Calculated properties

gas-phase dissociative electron attachment e⁻ + ZrCpCl → ZrCp + Cl⁻ by r2SCAN-D4//ωB97X-D3(BJ) (remark: not checked against measurements; a ground state's spin is unsure) -> thermochemical threshold energy at 0 K 1.97 eV
tetragonal HfSiO4 in I41/amd, No. 141, nearest-neighbor F(O)–V(O) pair, q = +1, point group C1 by HSE06 at r2SCAN's lattice -> bond length F-Si (at the defect) 1.786 Å